First-principles data

| Crystal | Case | Theory | Remark | Harmonic wavenumber [cm⁻¹] |
|---|---|---|---|---|
| α-cristobalite SiO2(101) with 4.9 single silanols per nm² | band of the scissor of CH2 bonded to C and Mo (one mode per cell) at the reacting site after the step O-MoCl4* + BEt3 → O-MoEtCl3* + BEt2Cl (earlier: MoCl5 binds at O-H and loses Cl as HCl), 1.6 nm² cell | GGA-PBEsol | such values missed their lab check in r2SCAN+rVV10; the product may have lower forms | 1383 |